HSE06 hybrid DFT predicts that I substituting for Se in Al2GeSe [I-42d] (1 in 10) (remark: doubtful: it includes the strain energy of another functional's geometry) has a substitutional energy of 2.5 eV.

r2SCAN meta-GGA predicts that Pb substituting for Ga (site 1 of 4) in monoclinic In₄Ga₄PSb₇ [#6] (1 out of 8) (remark: doubtful) has a substitutional energy of 1.0 eV.

DFT (PBEsol) gives Ga substituting for Zn in a sheet of ZnIn2Se4 (1 in 4) a substitutional energy of -0.4 eV.

vdW-DF-C09 predicts that N substituting for S (site 5 of 7) in rhombohedral Cd₂Zn₅S₇ [#160] (1 out of 21) (remark: doubtful: it includes the strain energy of another functional's geometry) has a substitutional energy of 3.0 eV.

HSE06 hybrid DFT gives S substituting for O (next to 1 Ca, 1 Te and 1 Zr) in CaZr2TeO8 [Cmmm] (1 in 16) a substitutional energy of 3.8 eV.

DFT-LDA gives Zn substituting for Hg in zinc-blende HgSe (1 out of 16) (remark: doubtful: it includes the strain energy of another functional's geometry) a substitutional energy of -0.8 eV.

PET-OMat-S (machine-learned potential) predicts that Ti substituting for Sr in orthorhombic SrCu₂O₃ [#65] (1 out of 6) has a substitutional energy of -0.1 eV.

PET-OMat-S (machine-learned potential) gives S substituting for As (site 2 of 3) in monoclinic CuSn₂As₃ [#9] (1 out of 18) a substitutional energy of 0.0 eV.

r²SCAN+rVV10 predicts that Cd substituting for Zn (next to 4 Se) in Zn4SSe3 [P-4m2] (1 in 16) has a substitutional energy of 0.4 eV.

HSE06+D3(BJ) predicts that Bi substituting for Sn (next to 3 S and 3 Se) in monoclinic Sn₃PtS₄Se₄ [#6] (1 out of 6) has a substitutional energy of 1.7 eV.

DFT (PBEsol) predicts that substitutional Pd in rhombohedral Sb [#166] (1 out of 32) has a substitutional energy of 0.0 eV.

DFT (PBEsol) predicts that Hf substituting for V in VRh3 [Pm-3m] (1 in 8) has a substitutional energy of -1.3 eV.

MS0 predicts that Co substituting for Ru in hexagonal RuIr₃ [#194] (1 out of 6) (remark: doubtful: it includes the strain energy of another functional's geometry) has a substitutional energy of 0.1 eV.

HSE06 hybrid DFT predicts that Ru substituting for In in hexagonal YInO₃ [#185] (1 out of 6) has a substitutional energy of 2.7 eV.

HSE06 hybrid DFT predicts that Pb substituting for Ge (site 1 of 5) in monoclinic Ti₄GaGe₇ [#5] (1 out of 28) has a substitutional energy of 1.6 eV.

r²SCAN+D3(BJ) gives As substituting for S (site 1 of 2) in trigonal Zr₄S₂Se₅Te [#156] (1 out of 6) a substitutional energy of 2.7 eV.

PET-OMat-S (machine-learned potential) gives Ga substituting for Sn (site 1 of 2) in SrCaSn2Te4 [P2/m] (1 in 8) a substitutional energy of 0.3 eV.

r²SCAN+SOC gives Ga substituting for Zn (site 1 of 2) in tetragonal La₅Zn₃ [#123] (1 out of 12) (remark: doubtful: it includes the strain energy of another functional's geometry) a substitutional energy of -0.6 eV.

r2SCAN meta-GGA gives Sn substituting for Sb in trigonal BaSrAg₂Sb₂ [#164] (1 out of 8) a substitutional energy of 1.1 eV.

BEEF-vdW gives Zn substituting for Pt in orthorhombic La₂PtPd₅ [#55] (1 out of 4) (remark: doubtful: it includes the strain energy of another functional's geometry) a substitutional energy of 0.5 eV.

HSE06 hybrid DFT gives Ta substituting for V in VMo2CrN4 [P3m1] (1 in 4) (remark: doubtful: it includes the strain energy of another functional's geometry) a substitutional energy of -2.1 eV.

r2SCAN meta-GGA gives La substituting for Y (next to 1 As, 2 P and 3 Te) in rhombohedral Y₈AsP₃Te₄ [#166] (1 out of 16) a substitutional energy of -0.1 eV.

r2SCAN meta-GGA predicts that Cd substituting for Ti in tetragonal MgTi₂O₄ [#141] (1 out of 8) has a substitutional energy of 3.6 eV.

r²SCAN+D3(BJ) predicts that Ga substituting for Si (3-fold site) in trigonal Ba₂Si [#157] (1 out of 9) has a substitutional energy of 0.6 eV.